Sn(100) on MgWO4(−111) (wolframite structure) | r²SCAN+rVV10 | spacing: 2.32 Å
palladium monosilicide in contact with silicon(110), with interfacial Y | r2SCAN | interface energy: 0.38 J/m²
C49-TiSi2 on Si(111), with segregated F | r2SCAN | interface energy: 0.44 J/m²
Ti3Pt5 on 4H-SiC(000-1) | r2SCAN | interface energy: 1.53 J/m²
crystalline MoNbC₂ gate on a-ZrO₂, with 4.5 interfacial O atoms per nm² | r2SCAN (remark: a learned potential made the glass; this method failed its lab check) | effective work function: 3.914 eV
single-layer tin diselenide/zirconium(101̄0) interface | r²SCAN+rVV10 with HSE06 band edges (remark: the sheet didn't stay whole; this method failed a lab check: a barrier's change between two contacts, against spectra) | electron barrier: 0.186 eV | hole barrier: 1.249 eV
Pt₃Sn(111) on lithium gallate (010) (β-NaFeO2 structure) | r²SCAN+rVV10 | spacing: 2.31 Å
hafnium digermanide in contact with F-terminated diamond(110) | r²SCAN with HSE06 band edges (remark: this method failed its lab check) | electron barrier: 0.24 eV | hole barrier: 5.06 eV
C2/c yttrium orthosilicate (201̄)/Fm3̄m cobalt disilicide (111) stack | r²SCAN+rVV10 (remark: an idealized interface; this method failed its lab check) | inverse interface capacitance with frozen ions: 1.3 m²/F | added equivalent oxide thickness with frozen ions: 0.5 Å
I-42d ZnSnP2(110) on Amm2 BaTiO3(010) | r²SCAN+rVV10 | work of separation: 1.14 J/m² | shortest distance across: 2.08 Å | interface dipole: 1.84 eV
Fd3̄m germanium(110)/R3̄c aluminum fluoride (101̄4) stack | r²SCAN+rVV10 | work of separation: 0.51 J/m² | shortest distance across: 2.10 Å | interface dipole: -1.69 eV
Fd-3m SrPd2(111) on C2/c Nb2O5(100) | r²SCAN+rVV10 | shortest distance across: 2.20 Å | interface dipole: -2.10 eV
P2₁2₁2₁ ZnO₂H₂(010)/P6₃/mmc molybdenum ditelluride (0001) stack | r²SCAN+rVV10 | work of separation: 0.39 J/m² | shortest distance across: 2.88 Å | interface dipole: 0.73 eV
ZrOs₂ in contact with diamond(100) | r²SCAN with HSE06 band edges (remark: this method failed its lab check) | electron barrier: 3.72 eV | hole barrier: 1.58 eV
Pm3̄m VRh₃(111)/R3̄m Pt₂Te₃(0001) stack | r²SCAN+rVV10 | work of separation: 2.04 J/m² | shortest distance across: 2.54 Å | contact potential: 0.50 eV
single-layer zirconium nitride chloride/titanium nitride (100) interface | r²SCAN+rVV10 | unrelaxed work of separation: 0.799 J/m² | spacing: 2.769 Å | work function of the contact: 2.895 eV | change of vacuum level on adding the sheet: 1.720 eV